First-principles data

compound, symmetry, system, theory, remark, Zr 3d binding energy shift relative to defect-free bulk in the initial-state approximation (single atom 2.8 Å from the defect centre) [eV], Zr 3d binding energy shift relative to defect-free bulk in the initial-state approximation (single atom 3.4 Å from the defect centre) [eV], Zr 3d binding energy shift relative to defect-free bulk in the initial-state approximation (single atom 3.5 Å from the defect centre) [eV], Zr 3d binding energy shift relative to defect-free bulk in the initial-state approximation (single atom 3.6 Å from the defect centre) [eV], Zr 3d binding energy shift relative to defect-free bulk in the initial-state approximation (single atom 4.1 Å from the defect centre) [eV]
monoclinic ZrO2, P21/c, "Cl on O's site next to Si on Zr's site, charge -1, on the O site with 3 Zr at 2.05 to 2.16 Å", r2SCAN, "such values missed their lab check, which had only other elements", -0.06, 0.03, -0.44, -0.34, -0.41